First-principles data

At the PBEsol level, the band of the Si-O stretch of OH bonded to Si (mixed with the motion of the slab's own bonds; the highest in wavenumber of 3 such; one mode per cell) at the reacting site after the step O-H* + HfCl4 → O-HfCl3* + HCl on hydroxylated α-quartz SiO2(10-10) with 7.6 vicinal Si–OH per nm² (lateral cell size 1.3 nm²) (remark: such values missed their lab check in r2SCAN+rVV10; the product may have lower forms) shows a harm. freq. of 968 cm-1.